DFT results

Crystal & Space group & Functional & Formation energy per atom [eV/atom] \\
\hline
rhombohedral SiBCP & No. 160 & r2SCAN+rVV10 & -0.29 \\
CaPtCu4 & P-6m2 & r²SCAN & -0.32 \\
tetragonal Bi₂OS₂ & No. 129 & r2SCAN+D4 & -0.78 \\
triclinic La₁₁CuNb₄O₂₈ & No. 1 & r²SCAN & -3.36 \\